Formula  System  Functional  Remark  Result
MoF5/SiH3Cl thermal ALD of MoSi2 on Mo/Si-terminated tetragonal MoSi2(110)  doses: 10 Pa for 2 s then 100 Pa for 10 s, with 5 s purges  a mean-field microkinetic model on optB88-vdW//rev-vdW-DF2 (worse than guessing on published processes)  this model missed its lab check; growth from the precursor alone may be false; some by-products' volatility is assumed; self-limited growth  net growth per cycle (GPC) of Mo at 100 °C 3.6 atoms/nm²; net growth per cycle (GPC) of Si at 100 °C 7.3 atoms/nm²
Mo growth on Mo(111) by thermal ALD, half-cycle A: MoCl5, half-cycle B: B2H6  doses: 10 Pa for 2 s then 100 Pa for 10 s, with 5 s purges  a mean-field microkinetic model on RPBE//rev-vdW-DF2 (worse than guessing on published processes)  this model missed its lab check; saturation is unsure, as dense layers rebuild the surface; etching; that may be false, as this functional puts deposition too far uphill  net growth per cycle (GPC) of Mo at 100 °C -1.5 atoms/nm²; net growth per cycle (GPC) of Mo at 200 °C -1.6 atoms/nm²; net growth per cycle (GPC) of Mo at 300 °C -2.5 atoms/nm²; net growth per cycle (GPC) of Mo at 400 °C -140 atoms/nm²
Si-terminated Mo5Si3(110) under thermal ALD of Mo5Si3 with MoH2Cp2 and SiH4 pulses in that sequence  doses: 10 Pa for 2 s then 100 Pa for 10 s, with 5 s purges  a mean-field microkinetic model on rev-vdW-DF2 (worse than guessing on published processes)  this model missed its lab check; the model has no sink for the precursor's carbon, so any that stays limits growth; no growth of Mo5Si3, with solid SiC favoured; that may be false, as this functional puts deposition too far uphill  net growth per cycle (GPC) of Mo at 100 °C 0.00 atoms/nm²; net growth per cycle (GPC) of Si at 100 °C 0.00 atoms/nm²; net growth per cycle (GPC) of Mo at 200 °C 0.00 atoms/nm²; net growth per cycle (GPC) of Si at 200 °C 0.00 atoms/nm²; net growth per cycle (GPC) of Mo at 300 °C 0.00 atoms/nm²; net growth per cycle (GPC) of Si at 300 °C 0.00 atoms/nm²